Simulation summary

Calculations on rhombohedral LuMgO6ScTi (#148) with r2SCAN meta-GGA yield a modulus of rigidity (G) of 82 GPa and a modulus of elasticity in tension of 214 GPa. With r2SCAN+U, we obtain for layered LiCrO2 (R-3m) a modulus of rigidity (G) of 87 GPa and a modulus of elasticity in tension of 216 GPa. Calculations on rhombohedral Ge8N10Zn (#148) with r2SCAN meta-GGA yield a modulus of rigidity (G) of 32 GPa and a modulus of elasticity in tension of 75 GPa. Calculations on triclinic Ir7La16MnO48 (#2) with r2SCAN meta-GGA yield a modulus of rigidity (G) of 37 GPa and a modulus of elasticity in tension of 95 GPa. With r2SCAN meta-GGA, we obtain for orthorhombic GeRu3Si2 (#51) a modulus of rigidity (G) of 104 GPa and a modulus of elasticity in tension of 274 GPa. With r2SCAN meta-GGA, we obtain for rhombohedral Hg2N2Zr3 (#166) a modulus of rigidity (G) of 54 GPa and a modulus of elasticity in tension of 143 GPa. With r2SCAN meta-GGA, we obtain for orthorhombic CaN3SiTi4 (#63) a modulus of rigidity (G) of 64 GPa and a modulus of elasticity in tension of 163 GPa. With r2SCAN meta-GGA, we obtain for MnAl2Ge (P4/nmm) a modulus of rigidity (G) of 36 GPa and a modulus of elasticity in tension of 93 GPa. Calculations on rhombohedral B3Ca4N6Na (#166) with r2SCAN meta-GGA yield a modulus of rigidity (G) of 48 GPa and a modulus of elasticity in tension of 124 GPa. With r2SCAN meta-GGA, we obtain for trigonal Hf2LiN3 (#164) a modulus of rigidity (G) of 91 GPa and a modulus of elasticity in tension of 227 GPa. With r2SCAN+D4, we obtain for rhombohedral Al2S2Si (#166) a modulus of rigidity (G) of 21 GPa and a modulus of elasticity in tension of 53 GPa. Calculations on orthorhombic As4In3MgPSi (#21) with r2SCAN meta-GGA yield a modulus of rigidity (G) of 31 GPa and a modulus of elasticity in tension of 79 GPa. With r2SCAN meta-GGA, we obtain for Lu2Mo3O12 (C2/c) a modulus of rigidity (G) of 39 GPa and a modulus of elasticity in tension of 101 GPa. Calculations on Ca4Cu3Ga (Pmc21) with r2SCAN meta-GGA yield a modulus of rigidity (G) of 17 GPa and a modulus of elasticity in tension of 44 GPa. With r2SCAN meta-GGA, we obtain for hexagonal manganese monoantimonide a modulus of rigidity (G) of 35 GPa and a modulus of elasticity in tension of 86 GPa. With r2SCAN meta-GGA, we obtain for tetragonal Ca2SnSrTe4 (#139) a modulus of rigidity (G) of 24 GPa and a modulus of elasticity in tension of 60 GPa. With r2SCAN meta-GGA, we obtain for orthorhombic Ge3SiZr4 (#25) a modulus of rigidity (G) of 80 GPa and a modulus of elasticity in tension of 200 GPa. With r2SCAN meta-GGA, we obtain for α-hafnium molybdate a modulus of rigidity (G) of 19 GPa and a modulus of elasticity in tension of 45 GPa. Calculations on orthorhombic C5Nb4Ta (#71) with r2SCAN meta-GGA yield a modulus of rigidity (G) of 218 GPa and a modulus of elasticity in tension of 532 GPa. With DFT (PBEsol), we obtain for orthorhombic PtTa (#51) a modulus of rigidity (G) of 119 GPa and a modulus of elasticity in tension of 312 GPa. With r2SCAN meta-GGA, we obtain for tetragonal tetratantalum hafnium pentacarbide (HfTa4C5) (#87) a modulus of rigidity (G) of 226 GPa and a modulus of elasticity in tension of 550 GPa. Experimentally, HfTa4C5 (Fm-3m) has a Young's modulus of 459 GPa (ceramic, hot-pressed, 6.6% porosity). Calculations on rhombohedral AgRhS2 (#166) with r2SCAN+rVV10 yield a modulus of rigidity (G) of 24 GPa and a modulus of elasticity in tension of 66 GPa. Calculations on CrCo6Be5 (Cmmm) with r2SCAN meta-GGA yield a modulus of rigidity (G) of 144 GPa and a modulus of elasticity in tension of 358 GPa. With r2SCAN+rVV10, we obtain for orthorhombic GeOsS (#19) a modulus of rigidity (G) of 128 GPa and a modulus of elasticity in tension of 309 GPa.